1. Mn<sub>2</sub>B [No. 140], (100) surface plane, film 7.5 angstroms in thickness: PBEsol (remark: doubtful) mean distance to the nearest neighbour 2.087 Å, distance between the film's outermost nuclei 6.587 Å, shortest distance between two atoms 2.035 Å
2. Ga<sub>7</sub>P<sub>6</sub>As [No. 146], neutral vacant phosphorus site (Va<sub>P</sub>) (site 2 of 2), 28-atom supercell, referenced to the pure elements: HSE06 (remark: doubtful: it includes the strain energy of another functional's geometry) defect formation energy 4.1 eV
3. Ga2Al2NP3 [P3m1], (11-20) surface, 7.3 Å film: PBEsol ionization potential 5.5 eV
4. HfSeTe [No. 156], arsenic substituting for selenium (As<sub>Se</sub>) (site 1 of 4), 1 of 16 replaced: PET-OMAD-S (machine-learned potential) (remark: doubtful: it includes the strain energy of another functional's geometry) substitution energy 1.8 eV
5. Sc<sub>5</sub>Si<sub>3</sub> [No. 193], germanium substituting for scandium (Ge<sub>Sc</sub>) (8-fold site), 1 of 20 replaced: r²SCAN lattice constant a 7.908 Å, lattice constant c 5.745 Å, mean distance from the doped site to its 8 nearest neighbours 2.838 Å, change in volume per atom -1.009 %
6. Zr<sub>2</sub>Pd<sub>9</sub>Zn [No. 123], titanium substituting for zirconium (Ti<sub>Zr</sub>), 1 of 4 replaced: HSE06 density of states within about 0.4 eV of the Fermi level 0.296 states/eV per atom
7. PdAgF4 [C2/m]: r²SCAN (remark: doubtful: it includes the strain energy of another functional's geometry) energy of formation -1.4 eV per atom
8. ordered Mg<sub>0.4</sub>Zn<sub>0.6</sub>S [No. 44], (100) surface plane, film 7.7 angstroms in thickness: LDA ionization potential 6.3 eV
9. M-type LuTaO4 [C2/c], Pt substituting for Ta, 1 in 4: HSE06 calculated widest gap near the Fermi level 1.899 eV, calculated gap between filled and empty levels 1.401 eV, net spin moment of the cell 1 μB, largest spin moment on one atom 0.420 μB
10. ordered Ba<sub>0.5</sub>Sr<sub>0.5</sub>Si<sub>2</sub> [No. 10]: WC density of states within about 0.4 eV of the Fermi level 0.270 states/eV per atom
11. U<sub>2</sub>Cu<sub>4</sub>As<sub>5</sub> [No. 139]: PBEsol+SOC calculated band gap 0.0 eV
12. MgCu<sub>2</sub>In [No. 225], (110) surface plane, film 8.9 angstroms in thickness: LDA (remark: doubtful) density of states within about 0.2 eV of the Fermi level 0.299 states/eV per atom
13. Sc<sub>2</sub>CoAs [No. 38]: PBEsol lowest optical phonon at the zone centre (negative if imaginary) 111.7 cm⁻¹
14. TiTaCo<sub>2</sub> [No. 123], (110) surface plane, film 6.0 angstroms in thickness: HSE06 calculated band gap 0.0 eV
15. Sc<sub>4</sub>Au<sub>2</sub>HgAl [No. 12]: HSE06 volume 20 Å³ per atom
16. SrY<sub>3</sub>Pd<sub>4</sub> [No. 8]: PET-MAD-S 1.6 (machine-learned potential) bulk modulus 67 GPa
17. YZr2Ga9 [P4/mmm], neutral C interstitial, 24-atom cell: HSE06 density of states within about 0.4 eV of the Fermi level 0.322 states/eV per atom
18. AuAg<sub>2</sub>In [No. 123], mercury substituting for indium (Hg<sub>In</sub>), 1 of 8 replaced: PBEsol density of states within about 0.4 eV of the Fermi level 0.309 states/eV per atom
19. Hf2CuGe [P21/m]: r²SCAN density of states within about 0.2 eV of the Fermi level 0.700 states/eV per atom
20. Sc<sub>2</sub>HfZr<sub>4</sub>Ti [No. 123], neutral interstitial oxygen (O<sub>i</sub>), 32-atom supercell, referenced to the pure elements: SevenNet-0 (machine-learned potential) defect formation energy -3.8 eV
21. CoAlSi [No. 216], neutral antisite aluminum on the silicon sublattice (Al<sub>Si</sub>), 24-atom supercell: r²SCAN density of states within about 0.4 eV of the Fermi level 0.620 states/eV per atom
22. ordered Sn<sub>0.8</sub>Ge<sub>0.2</sub>Te [No. 12], neutral interstitial oxygen (O<sub>i</sub>), 30-atom supercell, referenced to the pure elements: r²SCAN (remark: doubtful) defect formation energy -1.2 eV
23. Sc3Au2Ga4 [C2/m], (001) surface, 21.9 Å film: r²SCAN+SOC work function 4.1 eV
24. Ba<sub>3</sub>Au<sub>4</sub>, (010)-oriented slab, slab thickness of about 12 Å: PBEsol lattice constant a 4.355 Å, lattice constant b 20.82 Å, mean distance to the nearest neighbour 2.998 Å, height between the outermost atoms 9.434 Å
25. Y<sub>4</sub>SnC<sub>2</sub>Bi [No. 187], (11-20) surface plane, film 7.2 angstroms in thickness: MACE-MPA-0 (machine-learned potential) surface energy 0.9 J/m²
26. V<sub>2</sub>Te<sub>3</sub>, bismuth substituting for tellurium (Bi<sub>Te</sub>) (site 1 of 3) in a sheet, with 5.56% bismuth: HSE06 (remark: doubtful) work function 4.7 eV
27. LiInPb<sub>2</sub>O<sub>6</sub> [No. 146], neutral antisite indium on the lead sublattice (In<sub>Pb</sub>) (site 2 of 2), 30-atom supercell, referenced to the pure elements: SevenNet-l3i5+D3(BJ) (machine-learned potential) defect formation energy -0.6 eV
28. Fe<sub>2</sub>Pd<sub>8</sub>Au, (001)-oriented slab, ~12 Å thick, indexed on the ordered crystal's axes: HSE06 (remark: doubtful: the cells may be in different spin or electronic states, so their differences needn't come from the stated change) net moment 0.9 μB per atom
29. Pt2BiSb [P-6m2], neutral Sb vacancy, 32-atom cell: r²SCAN density of states within about 0.4 eV of the Fermi level 0.468 states/eV per atom
30. A15 V<sub>3</sub>Pt, lead substituting for vanadium (Pb<sub>V</sub>), 1 of 24 replaced: r²SCAN substitution energy 2.1 eV
31. Ca<sub>2</sub>AgGaN [No. 11], (001) surface plane, film 14.7 angstroms in thickness: r²SCAN surface energy 0.6 J/m²
32. Fr3Bi [Fm-3m], (110) surface, 13.3 Å film: r²SCAN electron affinity 2.0 eV